Crystal & Symmetry & System & Theory & Remark & Result \\
\hline
Ru & P6$_3$/mmc, No. 194 & free-standing 1.21 nm diameter [2-1-10] nanowire, 23 atoms per repeat, 300 K, current along the wire & r2SCAN meta-GGA & not checked against measurements; magnetic here, unlike the bulk, perhaps spuriously; functionals differ widely on its moments; its moments gain little, and may vanish with more k-points & ballistic quantum conductance at ΔE$_F$ = -0.2 eV 19.3 G₀; ballistic quantum conductance at ΔE$_F$ = -0.1 eV 20.5 G₀; ballistic quantum conductance at ΔE$_F$ = +0.1 eV 22.1 G₀; ballistic quantum conductance at ΔE$_F$ = +0.2 eV 21.9 G₀ \\
α-cristobalite SiO2(101) with 4.9 single silanols per nm² & - & N atom (in C16H41HfN4; bonded to H, 2 C and Hf; donating an H bond to O) of reacted Hf(NEt2)4 (turned into C16H41HfN4 (with H from the slab, on O)), coverage 0.61 per nm² & r²SCAN ΔSCF on r²SCAN+rVV10 geometries & its lab check passed, but had no case like this; other products may be lower & N 1s core-level binding energy (CLBE, from the surface's pre-adsorption vacuum level, aligned to one measured peak) 404.75 eV \\
HF on the 2×1 Ge(100) surface, each dimer half OH- and half H-terminated, with the OH ends all on one side of the row & - & coverage 0.78 per nm², intact & r²SCAN+rVV10 & - & shortest F-H···O hydrogen bond length, from adsorbate H to acceptor O 1.50 Å; largest change in F-H bond length on adsorption 0.059 Å \\
amorphous oxide with a metal composition of In:Ga:Zn = 1:3:6 & - & O atom (bonded to 4 Zn; 2.73 Å from the defect) at interstitial H (charge -1; as H on metal; nearest metals Zn at 1.6 Å, Zn at 1.7 Å, Zn at 2.7 Å, Zn at 3.0 Å and Zn at 3.0 Å) & LAK on r²SCAN geometries & such values missed their lab check; a learned potential made the glass; usually not the lowest form at this charge & NQCC C_Q for ¹⁷O 2.15 MHz \\
the gas-phase dissociation SiClI3⁺ (rearranged) → SiClI2⁺ + I & - & - & ωB97M-V//ωB97X-D3(BJ) & not checked against measurements & dissociation energy (T = 0 K) 0.93 eV \\
bare W(110) & - & MoCl5 adsorbed on a full inhibitor layer of (dimethylamino)dimethyl(octyl)silane (bound by SiMe2(nOct)(NMe2) → SiC11H26N* + CH3*; 1.3 per nm²), less one molecule per cell,, 1.48 nm² cell & rev-vdW-DF2//r²SCAN+rVV10 & not checked against measurements; the inhibitors move aside, over an unknown barrier & energy of molecular adsorption, with negative values meaning bound -6.33 eV \\
gaseous ZnCl(acac) & - & name: (acetylacetonato)chlorozinc & binary-encounter-Bethe (BEB) theory on Hartree-Fock orbitals with an ωB97M-V threshold & not checked against measurements & σ$_{ion}$ (total, electron impact, 10 eV) 0.112 Å²; σ$_{ion}$ (total, electron impact, 12 eV) 0.544 Å²; σ$_{ion}$ (total, electron impact, 15 eV) 2.01 Å²; σ$_{ion}$ (total, electron impact, 20 eV) 5.50 Å²; σ$_{ion}$ (total, electron impact, 30 eV) 11.2 Å²; σ$_{ion}$ (total, electron impact, 50 eV) 16.6 Å² \\
O$_2$ adsorbed on O-precovered Rh(111) with 11.9 O atoms per nm² & - & 1.01 nm² cell & rev-vdW-DF2 & this method missed its lab check on clean surfaces; an adsorbed state may be short-lived & weakening of adsorption relative to the clean surface (positive if weaker) 1.37 eV \\
bare (101) surface of anatase TiO$_2$ & - & C atom (in C5HF6O2; bonded to 3 F and C; one of 2 alike) of reacted hexafluoroacetylacetone (enol) (split into C5HF6O2 (on Ti) and H (on O)), coverage 0.86 per nm² & r²SCAN ΔSCF on r²SCAN+rVV10 geometries & not checked against measurements; other products may be lower & C 1s core-level shift with respect to the C atom of gaseous hexafluoroacetylacetone that is bonded to 3 F and C and lies 1.32, 1.34, 1.35 and 1.54 Å from its heavy neighbours -1.13 eV; initial-state part of the C 1s shift (relative to C bonded to 3 F and C in gaseous Hhfac, 1.32, 1.34, 1.35 and 1.54 Å from its heavy neighbours) 0.02 eV; final-state (screening) part of the C 1s shift (relative to C bonded to 3 F and C in gaseous Hhfac, 1.32, 1.34, 1.35 and 1.54 Å from its heavy neighbours) -1.15 eV \\
gas-phase reaction CHCl3 → CHCl2 + Cl & - & - & a collision-limit estimate on CCSD(T)//PBE0-D3(BJ) & not checked against measurements & log10 of the upper-bound first-order rate constant (s⁻¹) in the high-pressure limit at 200 °C -16.1; log10 of the upper-bound first-order rate constant (s⁻¹) in the high-pressure limit at 300 °C -10.3; log10 of the upper-bound first-order rate constant (s⁻¹) in the high-pressure limit at 400 °C -6.2 \\
amorphous In-Ga-Zn oxide (In:Ga:Zn = 2:1:1) & - & O atom (bonded to 1 In and 2 Ga; 3.35 Å from the defect) at an O vacancy (charge 0; the missing O was bonded to 2 Ga and 1 Zn; nearest metals Zn at 1.5 Å, Ga at 1.6 Å, Ga at 2.3 Å, Ga at 2.5 Å and Ga at 3.4 Å) & r2SCAN meta-GGA & such values missed their lab check; a learned potential made the glass & NQCC C_Q for ¹⁷O 3.87 MHz; η (EFG) 0.64 \\
amorphous InGaZnO$_4$ & - & Zn atom (bonded to 4 O; 3.07 Å from the defect) at an O vacancy holding one H (charge -1; as H on metal; the missing O was bonded to 2 In and 2 Zn; nearest metals Zn at 1.6 Å, Zn at 2.2 Å, In at 2.3 Å, In at 2.6 Å and Zn at 3.1 Å) & HSE06 on r²SCAN geometries & such values missed their lab check; a learned potential made the glass; it may ionize in a larger cell; metals trap two of the electrons, and in HSE06 such forms are almost never as stable as charge +1; includes a lasting rearrangement of the glass & QCC C_Q for Zn-67 24.9 MHz \\
wurtzite AlN & - & carbon atom occupying a nitrogen lattice site paired with a boron atom occupying an aluminum lattice site, charge -1 & r2SCAN meta-GGA & - & N Bader charge (one atom, 2.1 Å from the defect center) -2.33 e; avg. Bader charge (2 N sites, 2.2 Å from defect center) -2.31 e; avg. Bader charge (3 Al sites, 2.4 Å from defect center) 2.36 e; Al Bader charge (one atom, 2.8 Å from the defect center) 2.40 e; N Bader charge (one atom, 3.0 Å from the defect center) -2.40 e; avg. Bader charge (2 Al sites, 3.1 Å from defect center) 2.39 e \\
reaction of Ta(CH$_3$)$_3$Cl$_2$ with SiH$_4$ to form Ta(SiH$_3$)(CH$_3$)$_2$Cl$_2$ and CH$_4$ in the gas phase & - & - & ωB97X-D3(BJ) & - & entropy of reaction at 298 K and 1 bar 9.5 J/(mol K); ZPE correction to ΔH$_{rxn}$ 6.2 kJ mol⁻¹ \\
interstitial H in amorphous In-Ga-Zn oxide (In:Ga:Zn = 3:1:1) & - & 168-atom sample no. 4 & HSE06 (relaxed in HSE06) & a learned potential made the glass; not checked against measurements; the RPA puts such levels lower in energy & (+1/-1) CTL below the CBM (minimum-energy site for each charge, hydridic H only at -1) -1.03 eV; energy of the conduction band minimum relative to the (+1/-1) transition level, between each charge state's most favourable site -0.75 eV \\
corundum (Al$_2$O$_3$) & - & nitrogen atom occupying an oxygen lattice site paired with a nitrogen atom occupying an oxygen lattice site, charge +2, spin 1, about C1 symmetry, nucleus: Al with 5 O at 1.83 to 1.98 Å and 1 N at 2.12 Å, 2.9 Å from the atom with the most spin & r²SCAN on HSE06 geometries & the isotropic part lacks core polarization & ²⁷Al Fermi contact coupling A$_{iso}$ 18.9 MHz; ²⁷Al anisotropic hyperfine constant b (A∥ = a + 2b) 3.30 MHz \\
amorphous oxide with a metal composition of In:Ga:Zn = 2:1:2 & - & O atom (bonded to 2 Ga and 2 Zn; to 2 Ga and 1 Zn without the defect; 2.89 Å from the defect) at an O vacancy (charge 0; the missing O was bonded to 1 In and 2 Ga; nearest metals Ga at 1.2 Å, In at 1.9 Å, Ga at 2.1 Å, Ga at 3.3 Å and Zn at 3.4 Å) & LAK on r²SCAN geometries & such values missed their lab check; a learned potential made the glass; it may ionize in a larger cell & NQCC C_Q for ¹⁷O -3.12 MHz \\
gaseous SnMe2Br2 & - & name: dibromodimethyltin & CCSD(T)//ωB97X-D3(BJ) & not checked against measurements & vertical ionisation energy (VIE) 10.06 eV; adiabatic ionisation potential (AIP) 9.52 eV; adiabatic electron affinity (AEA) 1.29 eV; VDE (anion) 2.78 eV \\
Br⁻ + SiH⁺ ion-pair channel of gas-phase SiHBr under electron impact & - & - & CCSD(T)//ωB97X-D3(BJ) & not checked against measurements & thermochemical threshold at 0 K 8.35 eV \\
bare Ir(111) surface & - & F atom (bonded to Ir of the surface) of adsorbed atomic F, coverage 0.98 per nm² & r²SCAN+rVV10 & - & adsorbate–substrate bond distance d(F–Ir) 1.94 Å; vertical offset Δz from the highest non-H atom of the pre-adsorption surface 2.0 Å \\
4H-SiC & P6$_3$mc, No. 186 & silicon vacancy paired with an arsenic atom occupying a silicon lattice site, 4H polytype, charge -2, spin 1/2, on the quasi-cubic site of Si and the quasi-cubic site of Si, about C1 symmetry & r²SCAN on HSE06 geometries & - & total spin population on the As atoms 0.00 electrons; total spin population on the C atoms 0.97 electrons; total spin population on the Si atoms 0.03 electrons \\
amorphous HfO$_2$ with a starting OH coverage of 6.7 nm⁻² and an adsorbed HCl loading of 0.8 nm⁻² & - & removal of one surface atom as H2O(g), 1.20 nm² cell & r²SCAN+rVV10 & not checked against measurements; a rebuilt layer, which a real surface needn't reach; an upper bound; one patch of a glass that a learned potential made & lowest removal energy found among the sites, with any ligands supplied by the surface 1.60 eV \\
Cd single atom on freestanding graphene with a V$_6$ hole (one C6 ring removed) edged by 6 substitutional O atoms & - & at the transition state for passing through & r²SCAN+rVV10 & - & distance from the sheet's mid-plane 0.00 Å; Bader charge of Cd 0.17 e; Hirshfeld-partitioned spin magnetization on Cd 0.00 μB; total magnetisation 0 μB; d$_{min}$(Cd–O) 2.84 Å; structural deformation energy of the sheet 0.02 eV \\
Rb$_2$Hg$_7$ & P$\bar{3}$m1, No. 164 & r2SCAN structure & r2SCAN meta-GGA & - & areal ballistic conductance for transport normal to the (0001) plane 0.255 ×10¹⁵ S/m²; areal ballistic conductance for transport normal to the (10$\bar{1}$0) plane 0.256 ×10¹⁵ S/m²; areal ballistic conductance for transport normal to the (11$\bar{2}$0) plane 0.261 ×10¹⁵ S/m²; areal ballistic conductance for transport normal to the (10$\bar{1}$1) plane 0.268 ×10¹⁵ S/m² \\